Calculations on Sb(0001) [R-3m]/CaZnF4(001) [I41/a] with r²SCAN+rVV10 with HSE06 band edges (remark: this method failed a lab check: a barrier's change between two metals on one substrate) yield an n-type barrier height of 1.83 eV and a p-type barrier height of 5.99 eV.
With r²SCAN+rVV10 with HSE06 band edges, we obtain for Hf(0001) on La2O3(0001) (A-type sesquioxide structure) an n-type barrier height of 1.00 eV.
Calculations on HfRu(110) [Pm-3m]/Ca2Sn(100) [Pnma] with r²SCAN+rVV10 with HSE06 band edges (remark: this method failed a lab check: a barrier's change between two metals on one substrate) yield an n-type barrier height of 0.26 eV and a p-type barrier height of 0.12 eV.
Calculations on TiSi2 on AlN(10-10) with r²SCAN with HSE06 band edges (remark: this method failed its lab check) yield an n-type barrier height of 2.46 eV and a p-type barrier height of 3.15 eV.
With r²SCAN with HSE06 band edges, we obtain for Hf2Au on GaP(110) (remark: this method failed its lab check) an n-type barrier height of 1.21 eV and a p-type barrier height of 1.02 eV.
With r²SCAN+rVV10 with HSE06 band edges, we obtain for Ir3Si(101) [I4/mcm]/Sr3SiO5(110) [P4/ncc] (remark: this method failed a lab check: a barrier's change between two metals on one substrate) an n-type barrier height of 3.45 eV and a p-type barrier height of 2.16 eV.
Calculations on PtSn2(110) [Fm-3m]/ScPdSb(110) [F-43m] with r²SCAN+rVV10 with HSE06 band edges (remark: this method failed a lab check: a barrier's change between two metals on one substrate) yield an n-type barrier height of 0.32 eV and a p-type barrier height of 0.08 eV.
With r²SCAN with hybrid band edges, we obtain for a-Hf0.9Sr0.1O1.9/ML MoS2 (remark: a learned potential made the glass; this method failed its lab check) an electron injection barrier of 2.773 eV and a hole injection barrier of 1.268 eV.
With r²SCAN+rVV10 with HSE06 band edges, we obtain for Fm-3m Pd(110) on C2/c NdB3O6(10-1) (remark: this method failed a lab check: a barrier's change between two metals on one substrate; 4f levels left out) an n-type barrier height of 3.91 eV and a p-type barrier height of 3.54 eV.
With r²SCAN with HSE06 band edges, we obtain for Ti on AlGaSb2(001) (remark: this method failed a lab check: a barrier's change between two contacts on one III–V crystal; this method failed a lab check: a barrier's change between two nitrides or other such compounds on Si or Ge) an n-type barrier height of 0.38 eV and a p-type barrier height of 0.47 eV.
Calculations on Ni2In on InGaP2(110) with r²SCAN with HSE06 band edges (remark: this method failed its lab check) yield an n-type barrier height of 0.79 eV and a p-type barrier height of 0.95 eV.
Calculations on substitutional Se on the Si site at the C54-TiSi2(111)/Si(001) interface (1.12×10¹⁴ cm⁻²) with r²SCAN (remark: an idealized interface; this method failed its lab check) yield a Schottky barrier height for electrons of 0.36 eV and a SBH for holes of 0.42 eV.
With r²SCAN+rVV10 with HSE06 band edges, we obtain for TiSi(001) [Pnma]/PdS(110) [P42/m] (remark: this method failed a lab check: a barrier's change between two metals on one substrate) an n-type barrier height of -0.10 eV and a p-type barrier height of 0.98 eV.
With r²SCAN+rVV10 with HSE06 band edges, we obtain for V3Si(110) [Pm-3n]/AlAs(110) [F-43m] (remark: this method failed a lab check: a barrier's change between two metals on one substrate) an n-type barrier height of 0.74 eV and a p-type barrier height of 1.24 eV.
Calculations on amorphous La0.8Ti0.2O1.6 on 4H-SiC with r²SCAN with hybrid band edges (remark: a learned potential made the glass; this method failed a lab check: barrier for electrons) yield an electron injection barrier of 0.369 eV.
With r²SCAN+rVV10 with HSE06 band edges, we obtain for Fm-3m Pt(100) on Fm-3m RbI(100) (remark: this method failed a lab check: a barrier's change between two metals on one substrate) an n-type barrier height of 1.76 eV and a p-type barrier height of 2.85 eV.
With r²SCAN+rVV10 with HSE06 band edges, we obtain for monolayer GeS on TaSe2 (remark: this method failed a lab check: a barrier's change between two contacts, against spectra) an n-type barrier height of 2.128 eV and a p-type barrier height of 0.272 eV.
With r²SCAN with hybrid band edges, we obtain for amorphous La0.7Be0.3O1.35 on SiGe (remark: a learned potential made the glass; this method failed its lab check) an electron injection barrier of 2.443 eV and a hole injection barrier of 2.351 eV.
Calculations on the interface between Cr and In2AsP(001) with r²SCAN with HSE06 band edges (remark: this method failed a lab check: a barrier's change between two contacts on one III–V crystal; this method failed a lab check: a barrier's change between two nitrides or other such compounds on Si or Ge) yield an n-type barrier height of 0.05 eV and a p-type barrier height of 0.70 eV.
Calculations on the interface between Pd and InGaP2(001) with r²SCAN with HSE06 band edges (remark: this method failed a lab check: a barrier's change between two contacts on one III–V crystal; this method failed a lab check: a barrier's change between two nitrides or other such compounds on Si or Ge) yield an n-type barrier height of 0.90 eV and a p-type barrier height of 0.84 eV.
Calculations on Rh(111) [Fm-3m]/SrCaGe(001) [Pnma] with r²SCAN+rVV10 with HSE06 band edges (remark: this method failed a lab check: a barrier's change between two metals on one substrate) yield an n-type barrier height of 0.66 eV and a p-type barrier height of 0.20 eV.
Calculations on Fd-3m PrMg2(110) on F-43m BAs(110) with r²SCAN+rVV10 with HSE06 band edges (remark: this method failed a lab check: a barrier's change between two metals on one substrate; 4f levels left out) yield an n-type barrier height of 1.33 eV and a p-type barrier height of 0.43 eV.
With r²SCAN with HSE06 band edges, we obtain for the interface between Pt5Ga3 and AlP(001) (remark: this method failed its lab check) an n-type barrier height of 0.69 eV and a p-type barrier height of 1.57 eV.
Calculations on the interface between ZrRu and β-Ga2O3(001) with r²SCAN with HSE06 band edges (remark: this method failed its lab check) yield an n-type barrier height of -0.08 eV and a p-type barrier height of 4.26 eV.
Calculations on a-Sm0.8Si0.2O1.37N0.15/Ge with r²SCAN with hybrid band edges (remark: a learned potential made the glass; this method failed its lab check; 4f levels left out) yield an electron injection barrier of 2.37 eV and a hole injection barrier of 1.825 eV.
Calculations on Pm-3m TmIn3(100) on P212121 ZnO2H2(101) with r²SCAN+rVV10 with HSE06 band edges (remark: this method failed a lab check: a barrier's change between two metals on one substrate; 4f levels left out) yield an n-type barrier height of 0.56 eV and a p-type barrier height of 4.37 eV.
With r²SCAN with HSE06 band edges, we obtain for Pd5In3 on BP(001) (remark: this method failed its lab check) an n-type barrier height of 1.40 eV and a p-type barrier height of 0.55 eV.
Calculations on P63/mmc Ti3SiC2(0001) on Pn-3m Cu2O(111) with r²SCAN+rVV10 with HSE06 band edges (remark: this method failed a lab check: a barrier's change between two metals on one substrate) yield an n-type barrier height of 0.62 eV and a p-type barrier height of 1.33 eV.
With r²SCAN+rVV10 with HSE06 band edges, we obtain for Pm-3m LuMg(110) on Fm-3m SrF2(111) (remark: this method failed a lab check: a barrier's change between two metals on one substrate) an n-type barrier height of 1.88 eV and a p-type barrier height of 7.19 eV.
Calculations on the interface between Ni4B3 and c-BN(110) with r²SCAN with HSE06 band edges (remark: this method failed its lab check) yield an n-type barrier height of 2.78 eV and a p-type barrier height of 3.00 eV.
Calculations on W(100) [Im-3m]/Cu2HgSiS4(110) [Pmn21] with r²SCAN+rVV10 with HSE06 band edges (remark: this method failed a lab check: a barrier's change between two metals on one substrate) yield an n-type barrier height of 0.28 eV and a p-type barrier height of 1.36 eV.
With r²SCAN with HSE06 band edges, we obtain for the interface between FeB4 and InAlP2(001) (remark: this method failed its lab check) an n-type barrier height of 1.11 eV and a p-type barrier height of 1.13 eV.